When an O atom (bonded to 4 In; 3.55 Å from the defect) at an O vacancy holding one H (charge -1; as H on metal; the missing O was bonded to 2 In and 1 Ga; nearest metals In at 2.0 Å, Ga at 2.2 Å, In at 2.3 Å, In at 3.4 Å and Ga at 3.6 Å) in amorphous In-Ga-Zn-O (In:Ga:Zn = 3:1:1) is calculated with LAK on r2SCAN geometries (remark: such values missed their lab check; a learned potential made the glass; metals trap two of the electrons, and in HSE06 such forms are almost never as stable as charge +1), the ¹⁷O C_Q is 2.87 MHz.